Simulation summary

Within r²SCAN, Ag2Al13 [P-3m1] is found to have a shear modulus of 37 GPa and a Young's modulus (Y) of 99 GPa.

Cu4FeGe2S7 [C2, no. 5] was studied in r²SCAN, where its shear modulus equals 36 GPa and its Young's modulus (Y) equals 94 GPa.

Within r²SCAN, Al7C3N3 [P63mc, no. 186] is found to have a shear modulus of 114 GPa and a Young's modulus (Y) of 282 GPa.

Within r²SCAN+rVV10, LiYb2Cl5 [C2/c, no. 15] is found to have a shear modulus of 20 GPa and a Young's modulus (Y) of 52 GPa.

Within r²SCAN, SnGeO4 [Cmmm, no. 65] is found to have a shear modulus of 118 GPa and a Young's modulus (Y) of 302 GPa.

Within r²SCAN, Hf7N [R-3] is found to have a shear modulus of 51 GPa and a Young's modulus (Y) of 135 GPa.

IrB2 [Pmmn] was studied in GGA-PBEsol, where its shear modulus equals 108 GPa and its Young's modulus (Y) equals 289 GPa.

Within r²SCAN+U, LaCu7O12 [Im-3, no. 204] is found to have a shear modulus of 96 GPa and a Young's modulus (Y) of 249 GPa.